DFT-LDA run on ordered Sn0.1875Si0.8125 (Cm), As replacing Si (site 5 of 13), substituted fraction x = 1/26 (remark: doubtful: it includes the strain energy of another functional's geometry) finished: ΔE_sub = 0.39 eV
rVV10 run on ZrSnSe4 (Pmn2_1), Ti replacing Zr, substituted fraction x = 1/4 finished: ΔE_sub = 0.75 eV
DFT-LDA run on V2Te (P4/nmm), Se replacing Te, substituted fraction x = 1/8 (remark: doubtful: it includes the strain energy of another functional's geometry) finished: ΔE_sub = -0.92 eV
r2SCAN meta-GGA run on chromium dinitride (P6_3/mmc), vanadium replacing Cr, substituted fraction x = 1/18 (remark: doubtful) finished: ΔE_sub = -0.83 eV
MS-B86bl run on L12 VPd3, Pb replacing vanadium, substituted fraction x = 1/8 (remark: not the ground state; doubtful: it includes the strain energy of another functional's geometry) finished: ΔE_sub = 0.22 eV
SevenNet-l3i5 (machine-learned potential) run on La3SnO3 (P-1), As replacing O (site 3 of 3), substituted fraction x = 1/12 finished: ΔE_sub = 4.50 eV
r2SCAN meta-GGA run on AgBO2 (I-42d), P substituting for O, 1 in 16 finished: ΔE_sub = 3.73 eV
r²SCAN+rVV10 run on TaW3S6Se2 (Pmm2), Br substituting for Se, 1 in 4 (remark: doubtful: it includes the strain energy of another functional's geometry) finished: ΔE_sub = -0.29 eV
HSE06 hybrid DFT run on 2H-ScCuO2 (P6_3/mmc), Mo replacing Sc, substituted fraction x = 1/8 (remark: doubtful: it includes the strain energy of another functional's geometry) finished: ΔE_sub = 5.37 eV
MACE-MPA-0 (machine-learned potential) run on La2AuIn8 (P4/mmm), Sr replacing La, substituted fraction x = 1/8 finished: ΔE_sub = 0.72 eV
PET-OMat-S (machine-learned potential) run on BaCa3Al8 (Cm), Zn substituting for Al (site 2 of 4), 1 in 24 finished: ΔE_sub = 0.13 eV
HSE06 hybrid DFT run on ordered Mg2IrGe0.5Si0.5 (P-6m2), As replacing Ge, substituted fraction x = 1/4 finished: ΔE_sub = -0.05 eV